Calculated properties

DFT (r2SCAN) predicts that Ag2Zn9In in R-3m has a rigidity modulus of 16.9 GPa, an elastic modulus (E) of 47.5 GPa, a Poisson coefficient of 0.41, a ρ_calc of 8.05 g/cm³, an incompressibility K of 84.0 GPa and a universal anisotropy index A^U of 1.2.
DFT (r2SCAN) predicts that Ba4Pd2Au in I-42d has a rigidity modulus of 10.4 GPa, an elastic modulus (E) of 27.4 GPa, a Poisson coefficient of 0.33, a ρ_calc of 6.57 g/cm³, an incompressibility K of 26.1 GPa and a universal anisotropy index A^U of 0.91.
r2SCAN+U predicts that SrMnSi2O6 in C2/c has a rigidity modulus of 60.1 GPa, an elastic modulus (E) of 154 GPa, a Poisson coefficient of 0.28, a ρ_calc of 4.04 g/cm³, an incompressibility K of 114 GPa and a universal anisotropy index A^U of 0.36.
DFT (r2SCAN) gives Sc3PdGaAl2Ge2 in Amm2 a rigidity modulus of 63.9 GPa, an elastic modulus (E) of 160 GPa, a Poisson coefficient of 0.25, a ρ_calc of 5.40 g/cm³, an incompressibility K of 107 GPa and a universal anisotropy index A^U of 0.39.
DFT (r2SCAN) predicts that HfCo4Al3 in P4/mmm has a rigidity modulus of 113 GPa, an elastic modulus (E) of 277 GPa, a Poisson coefficient of 0.22, a ρ_calc of 8.17 g/cm³, an incompressibility K of 167 GPa and a universal anisotropy index A^U of 0.13.
DFT (r2SCAN) gives Pd2Zn3Si in Fd-3m a rigidity modulus of 46.8 GPa, an elastic modulus (E) of 126 GPa, a Poisson coefficient of 0.35, a ρ_calc of 8.27 g/cm³, an incompressibility K of 138 GPa and a universal anisotropy index A^U of 0.06.
DFT (r2SCAN) gives Sc2MgAu4Ga in R-3m a rigidity modulus of 18.4 GPa, an elastic modulus (E) of 52.3 GPa, a Poisson coefficient of 0.42, a ρ_calc of 11.2 g/cm³, an incompressibility K of 112 GPa and a universal anisotropy index A^U of 2.5.
DFT (r2SCAN) gives Ti6MnIn2 in P-62m a rigidity modulus of 54.1 GPa, an elastic modulus (E) of 137 GPa, a Poisson coefficient of 0.27, a ρ_calc of 5.87 g/cm³, an incompressibility K of 98.7 GPa and a universal anisotropy index A^U of 0.08.